Within ωB97X-D3(BJ), the transition state of the gas-phase ligand exchange Pt(CH3)3Cp + GeH4 → PtH(CH3)2Cp + GeH3CH3 (singlet reaction channel) is found to have a magnitude of the imaginary frequency of 77 cm-1, a Pt-Ge distance (additional bond between the two reactants) of 2.49 Å, a Pt-Ge Mayer bond order (additional bond between the two reactants) of 0.57 and a total Hirshfeld charge on the first reactant's atoms of -0.07 e. A Cl atom (bonded to Hf of the surface) of reacted SiCl4 (split into Cl3Si (on Hf and O) and Cl (on Hf)) on fluorinated m-HfO$_2$(001) with 7.6 bridging F/nm² (coverage = 0.95/nm2) was studied in r²SCAN on r²SCAN+rVV10 geometries (remark: one of several forms of this termination; the surface is metastable, as it has a lower form; other products may be lower), where its Bader charge of Cl (ground state) equals -0.64 e, its Bader charge of Cl (with the core hole, counting its charge) equals 0.07 e and its adsorbate's gain of Bader electrons with the core hole (which overstates the charge transfer) equals 0.24. An N atom (bonded to 2 C and Hf, and to Pt of the surface; one of 2 alike) of intact adsorbed Hf(NMe2)4 on adsorbate-free Pt (111) facet (coverage = 0.94/nm2) was studied in PBEsol ΔSCF on r²SCAN+rVV10 geometries (remark: its lab check passed, but had no case like this), where its core-level N 1s binding energy (from the Fermi level, calibrated to one measured line) equals 398.15 eV. A gadolinium substitutional on aluminum in ordered In$_{0.75}$Al$_{0.25}$As (P$\bar{4}$3m) (atomically ordered alloy) was studied in DD-RSH-CAM, where its only stable charge equals 0.00 e. Within ωB97M-V/SMD//B3LYP-D4 with no outer waters, the equilibrium between [Cd(H$_2$O)$_7$]²⁺ + C$_{10}$H$_{12}$N$_2$O$_8$⁴⁻ and [Cd(C$_{10}$H$_{12}$N$_2$O$_8$)(H$_2$O)]²⁻ + 6 H$_2$O in water (ligand, in any protonation state: ethylenediaminetetraacetate) (remark: this method missed its lab check; the method's mean absolute error on like measurements is 9.3 log units) is found to have a log10 of the binding constant at 25 °C of 41.5 and a standard Gibbs energy of reaction at 25 °C of -237.1 kJ/mol. Within HISS, a Ga vacancy near the interface of pseudomorphic Al0.25Ga0.75N on GaN(0001) (4.2 Å into the GaN from interface 2, the N face, (000-1), of GaN against Al0.25Ga0.75N, at a site bonded to 4 N, Fermi level at the VBM of GaN, against α-Ga) (remark: one site in one model; the defect moves or rebonds away from this site; a hybrid's energy for a metal is a doubtful reference; not checked against measurements) is found to have a formation energy (charge +4) of 4.50 eV and a formation energy (charge +2) of 6.40 eV. Within DFT-LDA, Ti-doped polar orthorhombic Hf$_{0.5}$Zr$_{0.5}$O$_2$ (Pca2₁) with Ti on 12.5% of cation sites (-2% biaxial strain relative to the polar phase's (111) plane, lowest-energy orientation for this phase, one Hf$_{14}$Zr$_{14}$Ti$_4$O$_{64}$ SQS cell) (remark: not checked against measurements) is found to have an energy relative to the polar Pca21 film of -0.5 meV per formula unit. Within ωB97X-D3(BJ), the pre-reactive complex in the gas-phase reaction of SnCl$_4$ with CH$_3$CH(CH$_3$)OH forming Sn(CH$_3$CH(CH$_3$)O)Cl$_3$ and HCl (multiplicity: singlet) is found to have a H-Cl distance (bond that the reaction forms) of 2.68 Å and a H-Cl Mayer bond order (bond that the reaction forms) of 0.02. A germanium interstitial in cuprite (Cu$_2$O) (in the lowest-energy configuration along its migration path) was studied in DFT (PBEsol) (remark: a rival form or path lies close; not checked against measurements), where its lowest principal value of the elastic dipole (positive if it expands the crystal) (charge +2, Fermi level at the valence band top) equals 8.8 eV, its middle principal value of the elastic dipole (positive if it expands the crystal) (charge +2, Fermi level at the valence band top) equals 12.3 eV and its highest principal value of the elastic dipole (positive if it expands the crystal) (charge +2, Fermi level at the valence band top) equals 12.7 eV. A pair made of a phosphorus substitutional on silicon and a phosphorus substitutional on silicon in quartz (SiO$_2$) (P3$_2$21) (total magnetization (μB): 1 for q = -1, 0 for q = -2, metastable minimum for q = -1) was studied in HISS (remark: one charge is never the lowest (negative U); such values missed their lab check), where its vertical emission energy if radiative (electron capture at charge -1) equals 0.58 eV, its vertical photoionization energy (electron release from charge -2) equals 4.47 eV, its vertical emission energy if radiative (hole capture at charge -2) equals 4.50 eV and its vertical photoionization energy (hole release from charge -1) equals 8.39 eV. the H$_2$O* → OH* + H* step on an Ru(0001) slab with 3.1 Me-amd per nm² already adsorbed (1.59 nm² cell, Me-amd: N,N'-dimethylacetamidinate) was studied in rev-vdW-DF2 (remark: this method missed its lab check on clean surfaces' barriers; any barrier to entering the layer is left out), where its energy of the transition state relative to the gas-phase reactant equals -0.01 eV. Os on Ta's site in Ta4N5 (I4/m) was studied in DFT (r2SCAN), where its Bader charge of Os equals 1.09 e, its magnetic moment of Os equals 0 μB, its relaxation volume equals -0.6 Å³, its shortest Os-N distance equals 2.15 Å and its shortest Os-Ta distance equals 2.79 Å. The etch step (*NH)(*O)Si(OH)2 + H2O(g) → (*O)Si(OH)3 + *NH2 (H2O breaking the Si-N back bond, with a neighbouring group of the surface as the proton's relay; once the site has reacted with 1 H2O) on amorphous Si$_2$N$_2$O with surface concentrations [NH$_2$] = 1.7 nm⁻², [OH] = 3.4 nm⁻² and [NH] = 3.4 nm⁻² (at the Si atom initially coordinated to three O at 1.62, 1.63 and 1.66 Å and one N at 1.71 Å, breaking the 1.71 Å bond, 1.18 nm² supercell) was studied in transition-state theory on r²SCAN+rVV10 (remark: this method missed its lab check on barriers; its edge-sharing tetrahedra may be unusually reactive; one patch of a glass that a learned potential made; one site of one small amorphous model; the surface is metastable, as it has a lower form), where its log10 of the rate of crossing the barrier in s⁻¹ (from the gas at 1 Torr, per free site, 250 °C) equals -13.2, its log10 of the rate of crossing the barrier in s⁻¹ (from the gas at 1 Torr, per free site, 600 °C) equals -7.1, its log10 of the rate constant of crossing the barrier in s⁻¹ (from the adsorbed state, 25 °C) equals -25.8, its log10 of the rate constant of crossing the barrier in s⁻¹ (from the adsorbed state, 250 °C) equals -9.5 and its log10 of the rate constant of crossing the barrier in s⁻¹ (from the adsorbed state, 600 °C) equals -0.9. Within optB88-vdW//rev-vdW-DF2, C2 on aluminum-terminated D0₂₃-structured ZrAl$_3$(110) (remark: the same calculation in rev-vdW-DF2 missed its lab check) is found to have a formation energy (against CH4(g) and H2(g)) of 3.60 eV. An O atom (in ClMoO2; bonded to Mo; accepting an H bond from O) of the adsorbed product of the step O-H* + MoO2Cl2 → O-MoO2Cl* + HCl on hydroxylated anatase TiO$_2$(001) slab with 4.7 terminally bound OH per nm² of surface (coverage = 0.78/nm2) was studied in PBEsol ΔSCF on r²SCAN+rVV10 geometries (remark: not checked against measurements; the real surface's full reconstruction is left out; the product may have lower forms), where its core-level O 1s binding-energy shift (relative to O bonded to Mo in gaseous MoO2Cl2) equals -1.73 eV. Within r²SCAN-D4//ωB97X-D3(BJ), the gas-phase dissociative ionization e⁻ + Co(CO)(NO)(thf) → Co(CO)(NO) + THF⁺ + 2 e⁻ (thf: tetrahydrofuran) (remark: not checked against measurements) is found to have a thermochemical threshold energy at 0 K of 10.11 eV. Within DFT (PBEsol), antipolar o-ZrO$_2$ (Pbca) with 6.25% Ho cation substitution compensated by 1.56% vacancies on the O sublattice (fully relaxed, single Zr$_{30}$Ho$_2$O$_{63}$ SQS) (remark: not checked against measurements) is found to have an energy relative to the polar Pca21 phase of -6.7 meV per formula unit. A pair made of an iron substitutional on gallium and a magnesium substitutional on gallium in β-Ga$_2$O$_3$ (C2/m) (ground-state configuration in each charge state) was studied in DD-r²SCAN (remark: not checked against measurements), where its transition level above valence band (+1/0) equals 0.97 eV, its pressure coefficient of the transition level's height above the valence band (+1/0) equals 16 meV/GPa and its pressure coefficient of the transition level's depth below the conduction band (+1/0) equals 29 meV/GPa. Within PBE0-D3(BJ)//ωB97X-D3(BJ), the gas-phase reaction MoOCl4 + Si(OH)(CH3)(OSiH3)2 → Mo(OSi(CH3)(OSiH3)2)(OH)Cl4 (second reactant: a molecular model of a silanol beside a methyl; surface modeled: a low-k organosilicate) (remark: not checked against measurements) is found to have a reaction enthalpy at 298 K of 7.0 kJ/mol. Within ωB97X-D3(BJ), the transition state of the gas-phase oxidative addition RhCl(PF3) + H2S → RhH(SH)Cl(PF3) (singlet path) is found to have a magnitude of the imaginary frequency of 439 cm-1 and a total Hirshfeld charge on the first reactant's atoms of 0.05 e. Within a mean-field microkinetic model on RPBE//rev-vdW-DF2 (worse than guessing on published processes), thermal ALD of Mo on Mo(321) from Mo(CH2CHCH2)Cp(CO)2, then H2 (doses: 10 Pa for 2 s then 100 Pa for 10 s, with 5 s purges) (remark: this model missed its lab check; every site acts as a step edge in the model; the precursor already loosens a ligand as it lands; the model has no sink for the precursor's carbon, so any that stays limits growth; saturation is unsure, as dense layers rebuild the surface; no growth of Mo, with solid Mo2C favoured; that may be false, as this functional puts deposition too far uphill) is found to have a net Mo growth per cycle (100 °C) of 0.0095 atoms/nm². the SiH$_3$CH$_3$* → SiH$_2$CH$_3$* + H* elementary reaction on Si-terminated MnP-type RhSi ((011) facet, axes b < a < c) with an Cl precoverage of 8.8 per nm² (A = 1.58 nm²) was studied in RPBE//rev-vdW-DF2 (remark: it binds differently on the clean surface), where its energy of the transition state less that on the clean surface, both relative to the gas equals 0.91 eV. Within PBE0-D3(BJ)/SMD//B3LYP-D4, Si–Si bond scission by OH⁻ in water for the silicon model cluster SiF$_3$–Si(SiH$_3$)$_3$ (explicit solvation by 3 further H2O, 1 mol dm⁻³ etchant, by an associative mechanism) (remark: this method missed its lab check) is found to have a Gibbs energy barrier at 25 °C (largest rise from the reactants or any minimum reached first) of 38.8 kJ/mol and a log10 of the Eyring rate per bond in s⁻¹ (25 °C, 1 mol/L of etchant) of 6.0. The recoil ejection of Br from the surface of initially clean Al(110) with 4.4 Br atoms added per nm² (3.873 eV Br recoil perpendicular to and away from the surface, outermost site, 1 Br–Al surface bond, cell area 0.90 nm², 0 K, one run) was studied in r²SCAN molecular dynamics, where its gain in potential energy (at 17.29 fs) equals 0.58 eV, its gain in potential energy (at 38.02 fs) equals 1.28 eV, its gain in potential energy (at 61.34 fs) equals 1.89 eV, its gain in potential energy (at 95.81 fs) equals 2.32 eV, its gain in potential energy (at 149.57 fs) equals 2.50 eV and its gain in potential energy (at 180.74 fs) equals 3.14 eV. Within DD-RSH-CAM, an oxygen interstitial in rhombohedral Bi$_2$Se$_3$ (remark: a lower state may be missing; a further charge may be stable; a charge may not be stable; this method missed its lab check) is found to have a highest stable charge of 0.00 e and a lowest stable charge of -2 e. Within harmonic transition-state theory on rev-vdW-DF2, N(CH$_3$)$_2$ ligand loss, Al(N(CH$_3$)$_2$)3* → Al(N(CH$_3$)$_2$)2* + N(CH$_3$)$_2$*, on the Al-terminated RuAl(100) surface carrying 5.0 preadsorbed Cl atoms per nm² (A = 1.61 nm²) (remark: this method missed its lab check on clean surfaces' barriers; the layer rearranges into a higher form than its reference, and a lower one may exist; may be too fast, as any rise to the separated fragments isn't counted) is found to have a log10 of the forward rate constant in s⁻¹ (200 °C) of -2.6, a log10 of the forward rate constant in s⁻¹ (300 °C) of 0.1 and a log10 of the forward rate constant in s⁻¹ (400 °C) of 2.0. Within ωB97M-V/C-PCM//B3LYP-D4, the Si(OH)$_2$-O Si-O bond of the ring Si(OH)$_2$O(SiH$_2$O)$_2$ (a strained SiO$_2$ cluster model) cleaved by H$_3$PO$_4$ with H$_3$O⁺ in water (3 additional explicit water molecules, 1 M preassociated etchant, alternative associative pathway, not the lowest path found) (remark: this method missed its lab check) is found to have a Gibbs energy barrier at 25 °C (largest rise from the reactants or any minimum reached first) of 77.1 kJ/mol. Within CCSD(T) with measured sublimation enthalpies and rev-vdW-DF2's formation energy of the solid, the reaction MoOCl4(g) + Si3H8(g) → MoSi2(s) + SiCl4(g) + 3 H2(g) + H2O(g) is found to have a reaction enthalpy at 298 K of -6.28 eV. the H-transfer step from adsorbed CH3N(C)CH2CNC to the Co(0001) surface, CH3N(C)CH2CNC* → CH3N(C)CHCNC* + H* was studied in harmonic transition-state theory on RPBE//rev-vdW-DF2, where its log10 of the forward rate constant in s⁻¹ (200 °C) equals 1.8, its log10 of the forward rate constant in s⁻¹ (300 °C) equals 3.7, its log10 of the forward rate constant in s⁻¹ (400 °C) equals 5.0 and its log10 of the backward rate constant in s⁻¹ (300 °C, per site at unit coverages) equals 0.7. Within LAK on r²SCAN geometries, an O atom (bonded to 1 In, 1 Ga and 1 Zn; to 1 In, 1 Ga and 2 Zn without the defect; 3.34 Å from the defect) at an O vacancy with one H 2.2 Å away (charge -1; as H on metal; the missing O was bonded to 1 In, 1 Ga and 2 Zn; the metals nearest to the vacant site are Ga at 1.7 Å, Zn at 1.8 Å, Zn at 2.3 Å, In at 2.4 Å and Zn at 2.9 Å) in amorphous phase of InGaZnO$_4$ (3 K/ps quench) (remark: such values missed their lab check; a learned potential made the glass; metals trap two of the electrons, and in HSE06 such forms are almost never as stable as charge +1) is found to have a quadrupole coupling C_Q of ¹⁷O of 4.19 MHz. the reaction SiHBr3* → SiHBr2* + Br* on Si/Ti-terminated C54-TiSi2(131) (axes a < b < c) was studied in harmonic transition-state theory on optB88-vdW//rev-vdW-DF2 (remark: the same calculation in rev-vdW-DF2 missed its lab check on barriers; it probably has a faster way to split; further bonds break past the saddle), where its log10 of the forward rate constant in s⁻¹ (200 °C) equals 12.9, its log10 of the forward rate constant in s⁻¹ (300 °C) equals 12.9, its log10 of the forward rate constant in s⁻¹ (400 °C) equals 12.9, its log10 of the backward rate constant in s⁻¹ (300 °C, per site at unit coverages) equals -7.6 and its log10 of the reaction probability per collision from the gas (300 °C) equals 0.0. Within DFT-LDA, an α-In2Se3-type monolayer of GaInSe2Te (Se-Ga-Te-In-Se from the bottom) (relaxed from a polar start, fourfold metal below and sixfold above) (remark: not checked against measurements; rough, as the gap is nearly or fully closed; another form is lower than the polar one) is found to have a valence band maximum relative to the vacuum above of -5.434 eV and a conduction band minimum relative to the vacuum above of -5.470 eV.